DFT results

With DFT-PBEsol, we obtain for ReAu5 (space group Amm2) a density of states within about 0.4 eV of the Fermi level of 0.749 states/eV per atom, a spin polarisation near the Fermi level of 3.07 % and a largest spin moment on one atom of 0.531 μB.
With MGGAC, we obtain for a neutral Nb vacancy in Nb2CSb (space group R-3m) (28-atom cell) a density of states within about 0.4 eV of the Fermi level of 0.518 states/eV per atom.
With DFT-r2SCAN, we obtain for orthorhombic CaPd2GeP (space group Fmm2, #42) a density of states within about 0.4 eV of the Fermi level of 0.435 states/eV per atom.
Calculations on cubic PdSe2 with r²SCAN+SOC yield a density of states within about 0.4 eV of the Fermi level of 0.555 states/eV per atom.
Calculations on In incorporated on the Sn sublattice in cubic TiRhCoSn (space group F-43m, #216) (1-in-8 replacement) with r²SCAN+rVV10 (remark: not the ground state) yield a density of states within about 0.4 eV of the Fermi level of 0.267 states/eV per atom, a spin polarisation near the Fermi level of 82.24 %, a net spin moment of the cell of 15 μB and a largest spin moment on one atom of 1.612 μB.
With DFT-r2SCAN, we obtain for P incorporated on the Se sublattice (next to 2 Ca and 4 La) in orthorhombic CaLa3Se4 (space group Cmmm, #65) (1-in-16 replacement) a density of states within about 0.4 eV of the Fermi level of 0.489 states/eV per atom.
Calculations on Al incorporated on the Si sublattice (site 1 of 2) in orthorhombic CaLaAgSi3 (space group Fmmm, #69) (1-in-12 replacement) with HISS yield a density of states within about 0.4 eV of the Fermi level of 0.290 states/eV per atom.
Calculations on rhombohedral Ag4GeSb3Te8 (space group R-3m, #166) with DFT-HSE06 yield a density of states within about 0.4 eV of the Fermi level of 0.235 states/eV per atom.
With DFT-PBEsol, we obtain for Hg incorporated on the Zn sublattice (site 3 of 3) in hexagonal Zn7Al (space group P-6m2, #187) (1-in-21 replacement) (remark: doubtful: it relaxed to a cell whose proportions differ from the given one's by over 8%) a density of states within about 0.4 eV of the Fermi level of 0.228 states/eV per atom.
With r²SCAN+SOC, we obtain for a neutral Pd vacancy defect in tetragonal La5Pd2Au (space group I4/mcm, #140) (periodic cell with 32 atoms) a density of states within about 0.4 eV of the Fermi level of 1.090 states/eV per atom.
Calculations on Sc incorporated on the Ru sublattice in layered perovskite Sr2RuO4 (1-in-5 replacement) with DFT-r2SCAN yield a density of states within about 0.4 eV of the Fermi level of 0.418 states/eV per atom.
Calculations on Pb incorporated on the Sb sublattice (site 3 of 3) in monoclinic Pt2SnSb3 (space group Pm, #6) (4.17% Pb substitution) with DFT-HSE06 yield a density of states within about 0.4 eV of the Fermi level of 0.216 states/eV per atom.